## 2H-molybdenum ditelluride, Li replacing Mo
r²SCAN+rVV10 with HSE06 band edges results
zero-phonon line energy E_ZPL for capture of an electron by the defect with charge 0: 0.72 eV
Franck–Condon relaxation energy on electron trapping by the 0 charge state: 0.08 eV
emission bandwidth at 300 K for electron capture by a center of charge 0: 0.15 eV

## zinc-blende CdTe [F-43m], interstitial P
HSE06 results
remark: a lower state may be missing; a charge may not be stable; this method missed its lab check on levels
zero-phonon transition energy for hole capture by the q = 0 defect: 0.91 eV
lattice relaxation energy for hole capture by the 0 charge state: 0.83 eV

## luzonite Ga3AlAs4 [P-43m], Mo on Al's site, an ordered alloy
DD-RSH-CAM results
zero-phonon line energy E_ZPL for capture of an electron by the defect with charge +1: 1.00 eV
Franck–Condon relaxation energy on electron trapping by the +1 charge state: 0.21 eV
mean phonon energy of the q → q − 1 electron-capture transition with q = +1: 21 meV
lower bound on the Huang–Rhys factor S for electron capture in charge state +1: 9.8
classical electron capture barrier ΔE_b (initial charge +1): 0.75 eV
peak emission energy E_em for electron capture at charge +1 (if radiative): 0.79 eV

## cubic boron arsenide, Mn at an interstitial site
DD-RSH-CAM results
remark: a lower state may be missing; this method missed its lab check on levels
zero-phonon line energy E_ZPL for capture of an electron by the defect with charge +2: 1.03 eV
Franck–Condon relaxation energy on electron trapping by the +2 charge state: 0.09 eV
mean phonon energy of the q → q − 1 electron-capture transition with q = +2: 55 meV
lower bound on the Huang–Rhys factor S for electron capture in charge state +2: 1.7
classical electron capture barrier ΔE_b (initial charge +2): 2.39 eV
peak emission energy E_em for electron capture at charge +2 (if radiative): 0.94 eV

## In3AlAs4 [P-43m, #215], K replacing In, an ordered alloy
HSE06 results
remark: a charge may not be stable
zero-phonon transition energy for hole capture by the q = -1 defect: 0.57 eV
lattice relaxation energy for hole capture by the -1 charge state: 0.43 eV
classical activation barrier to radiationless hole capture at a centre of charge -1: 0.01 eV

## α-molybdenum trioxide [Pnma, #62], Cu at an interstitial site
r²SCAN+rVV10 with HSE06 band edges results
remark: a lower state may be missing
zero-phonon transition energy for hole capture by the q = +1 defect: 1.85 eV
lattice relaxation energy for hole capture by the +1 charge state: 0.84 eV
average phonon energy for hole capture in charge state +1: 60 meV
classical activation barrier to radiationless hole capture at a centre of charge +1: 0.30 eV
emission bandwidth at 300 K for hole capture by a center of charge +1: 0.58 eV

## alpha-quartz GeO2 [P3121], Pd on Ge's site
DD-RSH-CAM results
zero-phonon transition energy for hole capture by the q = -1 defect: 4.24 eV
lattice relaxation energy for hole capture by the -1 charge state: 1.11 eV
average phonon energy for hole capture in charge state -1: 69 meV
classical activation barrier to radiationless hole capture at a centre of charge -1: 2.22 eV
peak photon energy emitted if hole capture by the -1 charge state is radiative: 3.13 eV
emission bandwidth at 300 K for hole capture by a center of charge -1: 0.70 eV

## cristobalite-like GeSe2 [I-42d], Ni on Ge's site
HSE06 results
remark: this method missed its lab check on levels
zero-phonon line energy E_ZPL for capture of an electron by the defect with charge -1: 1.25 eV
Franck–Condon relaxation energy on electron trapping by the -1 charge state: 0.33 eV
mean phonon energy of the q → q − 1 electron-capture transition with q = -1: 23 meV
lower bound on the Huang–Rhys factor S for electron capture in charge state -1: 14.1
classical electron capture barrier ΔE_b (initial charge -1): 0.65 eV
peak emission energy E_em for electron capture at charge -1 (if radiative): 0.92 eV

## 2H-MoSe2 [P63/mmc], Fe on Mo's site
DD-RSH-CAM results
remark: this method missed its lab check on levels
zero-phonon line energy E_ZPL for capture of an electron by the defect with charge 0: 0.78 eV

## GaAl3P4 [P-43m, #215], Si at an interstitial site, an ordered alloy
HSE06 results
remark: a lower state may be missing; a charge may not be stable; this method missed its lab check on levels
zero-phonon transition energy for hole capture by the q = +1 defect: 1.24 eV
lattice relaxation energy for hole capture by the +1 charge state: 0.78 eV

## InAl3P4 [P-43m, #215], Pt replacing In, an ordered alloy
r²SCAN with HSE06 band edges results
zero-phonon transition energy for hole capture by the q = -1 defect: 1.42 eV
lattice relaxation energy for hole capture by the -1 charge state: 0.23 eV
average phonon energy for hole capture in charge state -1: 33 meV
Huang–Rhys factor S (lower bound, hole capture, q = -1): 6.9
classical activation barrier to radiationless hole capture at a centre of charge -1: 1.53 eV
emission bandwidth at 300 K for hole capture by a center of charge -1: 0.27 eV

## silicon carbodiimide nitride (Si2CN4) [Aea2, #41], Co replacing Si
HSE06 results
remark: this method missed its lab check on levels
zero-phonon line energy E_ZPL for capture of an electron by the defect with charge -1: 2.99 eV
Franck–Condon relaxation energy on electron trapping by the -1 charge state: 0.72 eV
mean phonon energy of the q → q − 1 electron-capture transition with q = -1: 124 meV
lower bound on the Huang–Rhys factor S for electron capture in charge state -1: 5.8
classical electron capture barrier ΔE_b (initial charge -1): 1.78 eV
peak emission energy E_em for electron capture at charge -1 (if radiative): 2.27 eV